DFT results

r2SCAN, harmonic gives antiperovskite Ca3GeN a lowest optical phonon at Γ (negative if imaginary) by r2SCAN of 118 cm⁻¹, a highest phonon at Γ without the LO shift by r2SCAN of 351 cm⁻¹, a lowest phonon among the waves that double the cell (negative if imaginary) by r2SCAN of 42 cm⁻¹, a most imaginary phonon (negative, or 0 if there is none) by r2SCAN of 0 cm⁻¹, a top of the phonon spectrum by r2SCAN of 424 cm⁻¹ and a mean phonon frequency by r2SCAN of 198 cm⁻¹.